First-principles data

Task: estimate the PBE+D3(BJ) result for ordered Mg0.25Cd0.25Hg0.25Zn0.25Te (space group I-4).
Answer: elastic stiffness coefficient c44 12.46 GPa, maximum phonon frequency at Γ (simulation cell) 266.1 1/cm and mixing enthalpy with respect to I-4 MgCd2ZnTe4 and I-4 MgHg2ZnTe4 0.556 meV/atom

Task: estimate the MACE-MPA-0 (machine-learned potential) result for YLuO3 (space group R3c).
Answer: elastic stiffness coefficient c44 73.52 GPa, Voigt-Reuss-Hill Poisson ratio ν_VRH 0.293, polycrystalline longitudinal elastic wave velocity vl 5.733 km/s, polycrystalline shear wave velocity 3.101 km/s and Debye characteristic temperature from elastic data 425.3 K